Simulation summary

Q: What does LAK on r²SCAN geometries give for an O atom (bonded to 2 In and 1 Ga at 1.80 to 2.24 Å) in a-In–Ga–Zn–O with cation ratio In:Ga:Zn = 3:1:2 (sample 3, generated by quenching, no defect introduced) (remark: such values missed their lab check; a learned potential made the glass)?
A: The ¹⁷O C_Q is 4.41 MHz.

Task: estimate the optB88-vdW//rev-vdW-DF2 result for the reaction Al(CH3CH(CH2)CH3)(Cp)* → Al(CH3CH(CH2)CH3)* + (Cp)* on Al-terminated Al3Ta(110) (remark: this method puts whole depositions too far uphill).
Answer: ΔE_rxn (species adsorbed separately) 0.07 eV

Task: estimate the r²SCAN (VASP) result for Ca substituting for Al at an intrinsic stacking fault (ISF) on (111) in AlP (F-43m) (q = -1, with respect to the same defect in the bulk on the polar fault's low-energy side) (remark: not checked against measurements; uncertain by about 0.005 eV from the potential step across the fault).
Answer: site energy at 0.4 Å from the fault center toward the cation face (hexagonal stacking) -0.144 eV, relative energy of the site in a hexagonally stacked layer 2.8 Å from the fault centre towards the anion-terminated face -0.036 eV, segregation energy in a cubic-stacked layer 3.6 Å from the fault centre towards the cation face -0.080 eV, relative defect energy ΔE at a cubic (k) site 5.9 Å from the fault mid-plane towards the anion-polar face -0.001 eV and segregation energy in a cubic-stacked layer 9.9 Å from the fault centre towards the cation face 0.068 eV

Q: What does transition-state theory on ωB97M-V//r²SCAN+rVV10 give for the reaction MeSH → SMe* + H* (by S-H scission; MeSH = methanethiol) on amorphous Al2O3 with 7.2 OH per nm² (1.11 nm² cell, gas at 10 Pa) (remark: r2SCAN+rVV10 missed its lab check on sticking probabilities; one patch of a glass that a learned potential made; the product can fall back, so it assumes a further step that takes 1 s; the slab has a lower form; with estimated vibrations)?
A: The log10 of the net turnover frequency in s⁻¹ at 150 °C, neglecting competing reactions is -8.7, the log10 of the net turnover frequency in s⁻¹ at 250 °C, neglecting competing reactions is -9.4, the log10 of the net turnover frequency in s⁻¹ at 350 °C, neglecting competing reactions is -9.9 and the log10 of the net turnover frequency in s⁻¹ at 450 °C, neglecting competing reactions is -10.2.